Simulation summary

When BaSrH₂Br₄ [#1] (P1 atomic arrangement with 58% mixed pairs) is calculated with rMS-RPBEl (remark: doubtful: it includes the strain energy of another functional's geometry), the heat of formation is -1.62 eV per atom.
We ran r2SCAN on Mn₂GeCl₆ [#12] and found that its computed VBM–CBM gap is 2.94 eV.
When SrCaGeO₄ [#63] is calculated with MACE-MPA-0 (machine-learned potential), the heat of formation is -2.57 eV per atom.
We ran OFR2 on Au8In2Bi [P-1] (-1.6% biaxial strain in the (100) plane) and found that its electronic DOS in a window of about ±0.4 eV centered on the Fermi energy is 0.325 states/eV per atom.
We ran LDA on MgZnS₂ [#115] and found that its computed VBM–CBM gap is 2.58 eV.
When NbGaF₃ [#221] is calculated with r2SCAN-L, the heat of formation is -1.74 eV per atom.
When K₂TeBr₄I₂ [#12] ((010) plane strained biaxially by -3%) is calculated with PET-MAD-S 1.6+D3(BJ) (machine-learned potential), the total energy per atom referenced to zero strain is 5.538 meV/atom and the mean in-plane stress σ_∥ (positive = tensile) is -0.835 GPa.
We ran PET-OMat-S (machine-learned potential) on Au₃Hg₄ [#139] and found that its average volume per atom is 21.7 Å³/atom.
We ran HSE06 on RbCrF₃ [#12] and found that its average distance from the F site to its first coordination shell is 2.072 Å.
When TaTi₂ [#227] is calculated with MACE-MPA-0 (machine-learned potential), the average volume per atom is 17.1 Å³/atom.
When ScAgCr2O8 [I-4m2] (at 12 GPa) is calculated with r2SCAN, the electron effective mass is 1.31 m0.
We ran GW (G0W0@HSE06) on ZrSeTe [I212121] (+1% uniaxial strain along [010], other dimensions held) and found that its computed lowest direct band-gap energy E_dir is 2.677 eV and its median ħω of optical transitions is 5.089 eV.
We ran PET-OMAD-S (machine-learned potential) on Na₂BeGeAs₂ [#156] (remark: without LO-TO splitting) and found that its maximum zone-center phonon frequency (no LO-TO splitting) is 592 cm^-1.
We ran LDA on CO₂ (carbon dioxide) [#15] (remark: doubtful) and found that its hole eff. mass (directional harmonic avg.) is 2.638 m0.
We ran PBEsol on NbCu₇ [#225] (using the NbCo₇ cell parameters) and found that its electronic DOS in a window of about ±0.2 eV centered on the Fermi energy is 0.936 states/eV per atom.
We ran PET-OMat-S (machine-learned potential) on Mo3MnGa2C2 [P3m1] and found that its C44 is 114.7 GPa, its Voigt-Reuss-Hill Poisson ratio ν_VRH is 0.269, its polycrystalline longitudinal sound velocity is 5.867 km s⁻¹, its polycrystalline transverse sound velocity is 3.299 km s⁻¹ and its Θ_D (elastic) is 466.4 K.